When AgPd(SO$_4$)$_2$(101) surface [#12] (terminated by 4 O over S, from the bulk band edges) is calculated with r2SCAN meta-GGA, the ionization potential is 7.40 eV. We ran HSE06 hybrid DFT on Na$_2$ZnS$_2$(110) surface [#72] (terminated by Na over S, from the bulk band edges) and found that its ionization potential is 4.38 eV. When double perovskite Ba$_2$ZnMoO$_6$(100) surface (terminated by a half layer of Ba over O, from the bulk band edges) is calculated with r2SCAN meta-GGA, the ionization potential is 4.27 eV. We ran HSE06 hybrid DFT on C$_4$H$_6$HgN$_8$(100) surface [#88] (terminated by a half layer of N over CH, from the bulk band edges) and found that its ionization potential is 7.69 eV. When the (011) surface of Ba2Ru7O18 [P-1] (ending in O (out of 3 O) over O, Ru, 2 O (out of 3 O) and Ru, from the bulk band edges) is calculated with r2SCAN meta-GGA, the ionization potential is 5.35 eV. We ran HSE06 hybrid DFT on h-barium titanate(10$\bar{1}$2) surface (terminated by 2 O over BaO (out of Ba$_4$O$_4$), Ti and O, from the bulk band edges) and found that its ionization potential is 6.67 eV. We ran r2SCAN meta-GGA on ZnAl$_2$GeN$_4$(110) surface [#121] (terminated by N over 2 Al, from the bulk band edges) and found that its ionization potential is 6.26 eV. When the (110) surface of ZnMn2F6 [P42/mnm] (ending in 3 F over Zn2Mn4F6, from the bulk band edges) is calculated with HSE06 hybrid DFT, the ionization potential is 7.89 eV.